compound; symmetry; system; functional; remark; A_iso(¹⁷⁷Hf) [MHz]; dipolar ¹⁷⁷Hf hyperfine coupling constant T (A∥ = a_iso + 2T) [MHz]
baddeleyite-type HfO2; -; complex formed by a Ta-on-Hf substitution and a Ca-on-Hf substitution, charge -2, spin 1/2, about C1 symmetry, nucleus: Hf with 7 O at 2.04 to 2.24 Å, 3.58 Å from the atom with the most spin; HSE06; "hardly checked against measurements for such a metal; the isotropic part lacks core polarization"; 5.81; -0.24
HfSiO4; I41/amd; Al on Si's site next to Ti on Hf's site, charge 0, spin 1/2, about Cs symmetry, nucleus: Hf with 8 O at 2.10 to 2.41 Å, 2.41 Å from the atom with the most spin; HSE06; the isotropic part lacks core polarization; -8.41; -0.45